We ran DFT-HSE06 on the (010) surface of PdAu2Sn4 (space group C2/m) (6.3 Å film) and found that its work function is 4.39 eV.
We ran DFT-r2SCAN on a (1 1 0)-oriented HfZr2Ag surface (space group P4/mmm) (6.7 Å film) and found that its work function is 3.86 eV.
When a (1 0 0)-oriented Hf2ZnSi surface (space group P21/m) (9.9 Å film) is calculated with DFT-r2SCAN, the work function is 4.41 eV.
We ran DFT-r2SCAN on a (10-10)-oriented NbIrIn surface (space group P-62m) (6.7 Å film) and found that its work function is 4.35 eV.
We ran DFT-r2SCAN on the (110) surface of Hf4MoPd (space group P4/mmm) (7.0 Å film) and found that its work function is 4.23 eV.
When a neutral S antisite on the As site (SAs) in a sheet of MnAsS4 (36-atom cell) is calculated with DFT-PBEsol, the work function is 5.54 eV.
We ran mBEEF on a sheet of TaWS3Te (remark: doubtful) and found that its work function is 5.94 eV.
When a (1 0 0)-oriented Nb6PtGa surface (space group I4/mmm) (4.8 Å film) is calculated with DFT-PBEsol, the work function is 4.51 eV.
We ran DFT-PBEsol on the (100) surface of AgSnBi (space group I4mm) (8.4 Å film) and found that its work function is 4.19 eV.
When a (1 0 1)-oriented Sc2Cu2Bi surface (space group P4/mbm) (6.7 Å film) is calculated with DFT-PBEsol, the work function is 3.25 eV.
We ran DFT-HSE06 on a (1 1 0)-oriented MgRhCuSn surface (space group F-43m) (8.9 Å film) and found that its work function is 4.06 eV.
We ran SOGGA on a (1 1 0)-oriented Ru3RhAl4 surface (space group P4/mmm) (4.2 Å film) and found that its work function is 4.78 eV.
When a (0 0 1)-oriented IrSnSe surface (space group P21/c) (8.9 Å film) is calculated with mTASK, the work function is 4.46 eV.
We ran DFT-HSE06 on a (1 0 0)-oriented RuCo2Ni3Al6 surface (space group P2/m) (12.1 Å film) (remark: doubtful) and found that its work function is 4.52 eV.
When the (101) surface of LaRhPF (space group P4/nmm) (10.7 Å film) is calculated with DFT-HSE06, the work function is 3.83 eV.
We ran DFT-r2SCAN on a (0 1 0)-oriented SrLaO4 surface (space group Cm) (10.1 Å film) and found that its work function is 4.43 eV.
When a (10-10)-oriented Au3CuIn2Sn6 surface (space group P-3m1) (3.8 Å film) is calculated with r2SCAN+D3(BJ), the work function is 4.40 eV.
When a (0 1 0)-oriented Ag2H2F5 surface (space group Immm) (9.6 Å film) is calculated with optPBE-vdW, the work function is 7.29 eV.
We ran DFT-PBEsol on a neutral Si monovacancy (VSi) (next to 4 Si) in a sheet of Si2Te (24-atom cell) (remark: doubtful) and found that its work function is 4.45 eV.
When the (110) surface of Hf2ZrCoCu2Al3 (space group Amm2) (5.6 Å film) is calculated with DFT-HSE06, the work function is 3.87 eV.
We ran DFT-r2SCAN on a (10-10)-oriented Ca6AuSb2 surface (space group P-62m) (21.3 Å film) and found that its work function is 2.70 eV.
We ran DFT-HSE06 on the (110) surface of TaIrSi (space group Pnma) (9.7 Å film) and found that its work function is 4.54 eV.
When a (0 0 1)-oriented CaGaAl2 surface (space group Pnma) (5.6 Å film) is calculated with r2SCAN+rVV10 (remark: doubtful), the work function is 3.84 eV.
We ran DFT-r2SCAN on a (1 0 0)-oriented ThAu2Si2 surface (space group I4/mmm) (8.6 Å film) and found that its work function is 4.37 eV.